Computed values

When a Ca₃SSe₂(112̄0) slab [P6̄m2] (8.2 Å slab) is calculated with HSE06@PBE, the calculated E_gap is 3.27 eV. We ran GGA-PBEsol on the (11-20) surface of ZnGeN2 [R3m] (9.6 Å film) and found that its calculated E_gap is 0.33 eV. As measured, bulk ZnGeN2 (Pna21) has a band gap of 3.4 eV (direct). When CsKAgBiI₅Br [Imm2] is calculated with WC, the calculated E_gap is 0.62 eV. When Na2LiRh3O6 [C2/m] is calculated with HSE, the calculated E_gap is 3.17 eV. When a hexagonal close-packed Zr(112̄0) slab (9.7 Å slab) is calculated with r²SCAN, the calculated E_gap is 0.00 eV. In experiments on bulk Zr (hexagonal, P63/mmc), the band gap is 0 eV (a metal, no gap). We ran TPSS on a sheet of Sn₂S₃Se [C2/m] (2 layers thick) and found that its calculated E_gap is 1.04 eV. When a sheet of WMoTe4 [C2/m] (3 layers) is calculated with HSE06@PBE, the calculated E_gap is 1.19 eV. When TaMoCo₂ [Pmmm] is calculated with GGA-PBE, the calculated E_gap is 0.00 eV.